Na2MgGeO4 (Pc) was studied in HSE, where its formation energy equals -2.09 eV/atom.

Within GGA-PBEsol, orthorhombic ordered TiGe₁.₅Si₀.₅ (C222₁, #20) is found to have a formation energy of -0.54 eV/atom.

Within r²SCAN, cubic La₃YO₆ (Ia3̄, #206) is found to have a formation energy of -3.71 eV/atom.

CuIn3As2Se2 (Cmm2) was studied in r²SCAN+rVV10, where its formation energy equals -0.43 eV/atom.

Within r²SCAN, orthorhombic HfW₁₅C₁₆ (Fmm2, #42) is found to have a formation energy of -0.15 eV/atom.

orthorhombic LiNiSnO₄ (Imma, #74) was studied in HSE, where its formation energy equals -1.57 eV/atom.

In experiments on SiC (P63mc), the formation enthalpy is -65.2 kJ/mol, or -0.338 eV/atom (6H, 298 K). Within HSE, 6H-silicon carbide (P6₃mc, #186) is found to have a formation energy of -0.28 eV/atom.

Within r²SCAN+rVV10, orthorhombic Cu₂ZnSiTe₂S₂ (Fmm2, #42) is found to have a formation energy of -0.37 eV/atom.

Within r²SCAN+rVV10, Na2In2GeSe6 (Cc) is found to have a formation energy of -0.82 eV/atom.

Within r²SCAN, zircon-type terbium arsenate is found to have a formation energy of -2.64 eV/atom.

As measured, TiAs (P63/mmc) has a formation enthalpy of -149.7 kJ/mol. TiAs (Fm-3m) was studied in r²SCAN, where its formation energy equals -0.96 eV/atom.

Within r²SCAN, zinc-blende tin carbide (F4̄3m, #216) is found to have a formation energy of 0.75 eV/atom.

Bi2SbS4Br (C2/m) was studied in r²SCAN+rVV10, where its formation energy equals -0.46 eV/atom.

cubic TiNb₃C₃ (Pm3̄m, #221) was studied in r²SCAN, where its formation energy equals -0.58 eV/atom.

Sc2AuAl3 (Pmm2) was studied in r²SCAN+rVV10, where its formation energy equals -0.63 eV/atom.

La3Mg2Pd3In (Ama2) was studied in r²SCAN, where its formation energy equals -0.74 eV/atom.

Within HSE, triclinic CaAsP₂ (P1̄, #2) is found to have a formation energy of -0.66 eV/atom.

Within HSE06+D3, monoclinic CdSbP (C2, #5) is found to have a formation energy of -0.01 eV/atom.

orthorhombic calcium plumbate (Pbam, #55) was studied in r²SCAN, where its formation energy equals -2.37 eV/atom.

Within r²SCAN, hexagonal Zr₆PtSb₂ (P6̄2m, #189) is found to have a formation energy of -0.82 eV/atom.

orthorhombic Ga₃O₃N (Ima2, #46) was studied in r²SCAN, where its formation energy equals -1.61 eV/atom.

monoclinic Ca₁₂Fe₃Al₄Zr₈SbSi₄O₄₈ (C2, #5) was studied in r²SCAN+U, where its formation energy equals -3.31 eV/atom.

monoclinic Fe₅Ni₂ (C2/m, #12) was studied in r²SCAN, where its formation energy equals -0.04 eV/atom.

monoclinic Ba₂GaSe₄ (P2₁/c, #14) was studied in r²SCAN+rVV10, where its formation energy equals -1.69 eV/atom.